First-principles data

formula  space group  theory  remark  highest Γ-point phonon frequency [cm-1]
Ca2CdTe3  P-3m1, No. 164  DFT-r2SCAN  without LO-TO splitting  222